When Al2BePo4 in I-4 is calculated with r²SCAN, the high-frequency dielectric constant ε∞ is 9.22.
We ran r²SCAN on LiBiS2 in I41/amd and found that its high-frequency dielectric constant ε∞ is 15.40, its minimum optical phonon frequency at q = 0 is -8 cm⁻¹ and its maximum zone-center phonon frequency with LO-TO splitting is 298 cm⁻¹.
We ran PBEsol on rhombohedral BaTiO3 in R3m and found that its high-frequency dielectric constant ε∞ is 6.01, its minimum optical phonon frequency at q = 0 is 164 cm⁻¹, its maximum zone-center phonon frequency with LO-TO splitting is 691 cm⁻¹ and its mean polar phonon frequency is 197 cm⁻¹. In experiments on BaTiO3 (P4mm), the electronic permittivity is 5.8 (from n squared).
When BeCCa in Pnma is calculated with r²SCAN, the high-frequency dielectric constant ε∞ is 9.73.
We ran r²SCAN on Ag3TaTe4 in P-43m and found that its high-frequency dielectric constant ε∞ is 6.73.
When AsCs2LiO4 in Cmc21 is calculated with r²SCAN, the high-frequency dielectric constant ε∞ is 2.75, the minimum optical phonon frequency at q = 0 is 44 cm⁻¹ and the maximum zone-center phonon frequency with LO-TO splitting is 853 cm⁻¹.
We ran r²SCAN on HfO4Ti in P2/c and found that its high-frequency dielectric constant ε∞ is 5.39, its minimum optical phonon frequency at q = 0 is 97 cm⁻¹, its maximum zone-center phonon frequency with LO-TO splitting is 817 cm⁻¹ and its mean polar phonon frequency is 149 cm⁻¹.
When corundum-type In2O3 in R-3c is calculated with r²SCAN, the high-frequency dielectric constant ε∞ is 4.47, the minimum optical phonon frequency at q = 0 is 128 cm⁻¹ and the maximum zone-center phonon frequency with LO-TO splitting is 611 cm⁻¹. In the lab, In2O3 (Ia-3) shows an electronic permittivity of 4.08 (single crystal).
When Li3AlF6 in R-3 is calculated with PBEsol, the high-frequency dielectric constant ε∞ is 2.00, the minimum optical phonon frequency at q = 0 is 150 cm⁻¹, the maximum zone-center phonon frequency with LO-TO splitting is 706 cm⁻¹ and the polar coupling factor 1/ε(∞) − 1/ε(0) is 0.379.
When Lu2(BO3)F3 in R32 is calculated with r²SCAN, the high-frequency dielectric constant ε∞ is 2.71, the minimum optical phonon frequency at q = 0 is 96 cm⁻¹ and the maximum zone-center phonon frequency with LO-TO splitting is 1321 cm⁻¹.
When InBF4 in F-43m is calculated with HSE06, the high-frequency dielectric constant ε∞ is 2.17, the minimum optical phonon frequency at q = 0 is -60 cm⁻¹ and the maximum zone-center phonon frequency with LO-TO splitting is 1137 cm⁻¹.
When Cs2Hf2KS10Sc3 in Cm is calculated with r²SCAN, the high-frequency dielectric constant ε∞ is 5.11.
When LaNaS2 in R-3m is calculated with r²SCAN, the high-frequency dielectric constant ε∞ is 4.75, the lowest optic-mode frequency ω_opt,min is 110 cm⁻¹, the maximum zone-center phonon frequency with LO-TO splitting is 303 cm⁻¹ and the frequency of Na vibrating in phase with its periodic images is 139 cm⁻¹.
We ran r²SCAN on HfIN in P21/m and found that its high-frequency dielectric constant ε∞ is 5.24.
We ran r²SCAN on NaPb2SbTe4 in C2/m and found that its high-frequency dielectric constant ε∞ is 22.00.
When P2Se6Zn2 in C2/m is calculated with r²SCAN, the high-frequency dielectric constant ε∞ is 7.54.
When FInO3Te in P21/c is calculated with r²SCAN, the high-frequency dielectric constant ε∞ is 3.76.
We ran r²SCAN on C2O7Ti2 in C2/m and found that its high-frequency dielectric constant ε∞ is 4.30.
When KNO2 in Imm2 is calculated with r²SCAN, the high-frequency dielectric constant ε∞ is 2.02, the minimum optical phonon frequency at q = 0 is 94 cm⁻¹ and the maximum zone-center phonon frequency with LO-TO splitting is 1360 cm⁻¹.
We ran r²SCAN on LiCd2BrCl4 in P-3m1 and found that its high-frequency dielectric constant ε∞ is 3.19.
We ran r²SCAN on Ac2BeO4 in P21/c and found that its high-frequency dielectric constant ε∞ is 4.30, its minimum optical phonon frequency at q = 0 is 52 cm⁻¹, its maximum zone-center phonon frequency with LO-TO splitting is 845 cm⁻¹ and its mean polar phonon frequency is 91 cm⁻¹.
We ran r²SCAN on C2MgN2S2 in P21/c and found that its high-frequency dielectric constant ε∞ is 3.06, its minimum optical phonon frequency at q = 0 is 68 cm⁻¹ and its maximum zone-center phonon frequency with LO-TO splitting is 2227 cm⁻¹.
We ran r²SCAN on BrNZn2 in Pna21 and found that its high-frequency dielectric constant ε∞ is 4.93.
When CsMo2O8Y in P2/c is calculated with HSE06, the high-frequency dielectric constant ε∞ is 3.20, the minimum optical phonon frequency at q = 0 is 28 cm⁻¹ and the maximum zone-center phonon frequency with LO-TO splitting is 998 cm⁻¹.